According to rev-vdW-DF2, the adsorbate cyclo[CCCHCHCH] on a Ti$_{5}$Si$_{3}$(0001) slab with Si and Ti both in the terminating layer (remark: the program warned about an electronic state) has a nearest-neighbour C_ads–Ti_surf distance of 2.12 Å, a nearest-neighbour C_ads–Si_surf distance of 1.97 Å, a longest carbon-carbon bond length in the adsorbate of 1.47 Å and a maximum C–H bond distance in the adsorbate of 1.10 Å.